| Crystal | Space group | Functional | Result |
|---|---|---|---|
| Heusler LuAu2In | - | PBE | density of electronic states g(E) within roughly 0.4 eV on either side of the Fermi level 0.374 states/eV per atom |
| Ga2TeSe | P-3m1 | PBE+D3(BJ) | average electron effective mass 0.08 m₀ |